Computed values

With DFT-r2SCAN, we obtain for Ba2AgCuBi2 (P-6m2) a heat of formation of -0.72 eV atom⁻¹.
Calculations on monoclinic Hf₂O₈Sr₂Zr (C2/m) with DFT-PBEsol yield a heat of formation of -3.38 eV atom⁻¹.
With DFT-r2SCAN, we obtain for Ca5S4Se (I4/mmm) a heat of formation of -2.42 eV atom⁻¹.
Calculations on cubic AuNiSb (F-43m) with MS2 yield a heat of formation of -0.12 eV atom⁻¹.
With DFT-r2SCAN, we obtain for GaBr2I (C2/m) (remark: doubtful: it includes the strain energy of another functional's geometry) a heat of formation of -0.43 eV atom⁻¹.
With PET-OMat-S (machine-learned potential), we obtain for tetragonal Al₃Y₄Zn (P4/mmm) a heat of formation of -0.43 eV atom⁻¹.
Calculations on trigonal CF₂Y₂ (P-3m1) with DFT (LDA) yield a heat of formation of -2.64 eV atom⁻¹.
With DFT-r2SCAN, we obtain for Pt2LiB (P-3m1) a heat of formation of -0.31 eV atom⁻¹.
With DFT-r2SCAN, we obtain for CdSb2 (Pna21) a heat of formation of -0.07 eV atom⁻¹.
Calculations on K3BP2 (C2/c) with BEEF-vdW yield a heat of formation of -0.46 eV atom⁻¹.
With MACE-MPA-0+D3(BJ) (machine-learned potential), we obtain for CaPbGa2O5 (Cm) a heat of formation of -2.11 eV atom⁻¹.
Calculations on triclinic AlPSeTe₃ (P1) with DFT-r2SCAN yield a heat of formation of -0.21 eV atom⁻¹.
Calculations on monoclinic Pb₂SSe (C2/m) with DFT (LDA) (remark: doubtful: it includes the strain energy of another functional's geometry) yield a heat of formation of -0.54 eV atom⁻¹.
With r2SCAN+D3(BJ), we obtain for trigonal Pt₄S₅Se₃ (P3m1) a heat of formation of -0.49 eV atom⁻¹.
With rMS-RPBEl, we obtain for rhombohedral CGaSc₂ (R3m) a heat of formation of -0.54 eV atom⁻¹.
Calculations on orthorhombic N₄Ti₃W (Pmm2) with DFT-HSE06 (remark: doubtful: it includes the strain energy of another functional's geometry) yield a heat of formation of -1.35 eV atom⁻¹.
Calculations on monoclinic CdMgTe₂ (Cm) with DFT-r2SCAN yield a heat of formation of -0.81 eV atom⁻¹.
Calculations on Li2TlCl3 (Immm) with BEEF-vdW yield a heat of formation of -1.70 eV atom⁻¹.
With DFT-r2SCAN, we obtain for Sr3CaS4 (Cmmm) a heat of formation of -2.47 eV atom⁻¹.
Calculations on CoInSi (P21/m) with MACE-MPA-0 (machine-learned potential) yield a heat of formation of -0.22 eV atom⁻¹.
With DFT-HSE06, we obtain for trigonal Cd₆S₅Se (P3m1) (remark: doubtful: it includes the strain energy of another functional's geometry) a heat of formation of -0.74 eV atom⁻¹.
Calculations on cubic NbNi₅ (F-43m) with PET-OMat-S (machine-learned potential) yield a heat of formation of -0.18 eV atom⁻¹.
Calculations on chalcopyrite-type CuN₂P with PET-OMAD-S (machine-learned potential) yield a heat of formation of -0.29 eV atom⁻¹.
With DFT-PBEsol, we obtain for tetragonal GeMgN₂ (I-42d) a heat of formation of -0.68 eV atom⁻¹.